formula & system & functional & remark & result \\
\hline
otherwise H-terminated Ge(001)-(2×1) & reaction BCl3(g) → BCl2* + Cl* (dissociative adsorption) at the two atoms of one dimer (bare Ge and bare Ge), 2.56 nm² cell & r²SCAN+rVV10 & - & ZPE correction to the adsorption energy of the unreacted adsorbed state 0.01 eV; zero-point vibrational energy (ZPVE) correction to the reaction energy of the product relative to the separated reactants 0.02 eV \\
additional O atom in a-Hf$_{41}$Si$_{11}$N$_{48}$ & in one cell, at the highest saddle of the easiest endless path, with nearby atoms Si 1.90, Hf 2.02, Hf 2.15 Å away, without zero-point energy & PBEsol on rescaled r²SCAN geometries & not checked against measurements; the glass itself settled at a saddle, which makes this unsure; for H in metallic glasses such barriers are mostly above the measured ones; a learned potential made the glass & permeation activation energy (per atom, referenced to gas-phase triplet O$_{2}$) -2.36 eV \\
bare GaN(10-10) & surface Ga atom (bonded to 3 N, and to O of the adsorbate; 0.1 Å below the adsorbate-free surface's top heavy atom; one of 5 alike) beside reacted W(CO)6 (split into C6O5W (on Ga and N) and O (on Ga)), coverage 1.01 per nm² & HSE06 ΔSCF on r²SCAN+rVV10 geometries & its lab check passed, but had no case like this; other products may be lower & XPS chemical shift of Ga 2p3/2 from the substrate component 0.54 eV \\
gaseous OtBu & name: tert-butoxyl radical & binary-encounter-Bethe (BEB) theory on G0W0 levels//ωB97X-D3(BJ) & not checked against measurements & Maxwellian electron-impact ionization rate coefficient at T$_{e}$ = 2 eV 1.5e-16 m³/s; Maxwellian electron-impact ionization rate coefficient at T$_{e}$ = 3 eV 1.6e-15 m³/s; Maxwellian electron-impact ionization rate coefficient at T$_{e}$ = 5 eV 1.3e-14 m³/s; Maxwellian electron-impact ionization rate coefficient at T$_{e}$ = 10 eV 7.8e-14 m³/s \\